Computed values

Q: What does r²SCAN+rVV10, averaged at 300 K give for BaPb4Se5 in I4/m?
A: The mean hole mass is 0.46 mₑ.

Q: What does r²SCAN+rVV10, averaged at 300 K give for O4Sn2Ti in P4_2/mbc?
A: The mean hole mass is 1.14 mₑ.